At the LDA on r2SCAN+rVV10 geometries level, a slab model of the orthorhombic Pbcn ZrO₂ (010) surface (free-standing, 6 cation layers) (Miller indices referred to a 5.0 × 5.6 × 5.2 Å cell, 1 H₂O adsorbed per 26 Å² surface cell on each side) (remark: the same calculation in r2SCAN+rVV10 missed its lab check; the Pbcn crystal isn't quite a minimum; the bare film is only metastable; it may have no barrier to the lower form; only metastable) shows an energy change from the bare film (per H2O taken up, negative if favorable) of -3.371 eV. At the PBEsol on r2SCAN+rVV10 geometries level, a freestanding Hf₀.₅Zr₀.₅O₂ membrane with (101) faces and 5 cation layers, derived from the tetragonal P42/nmc polymorph (indexing cell: 3.6 × 3.6 × 5.2 Å, cation order: alternating Hf/Zr planes, H₂O coverage: 4 per 45 Å² cell on each face) (remark: the same calculation in r2SCAN+rVV10 missed its lab check; the bare film is only metastable; it may have no barrier to the lower form; only metastable) shows an energy change from the bare film (per H2O taken up, negative if favorable) of -1.095 eV.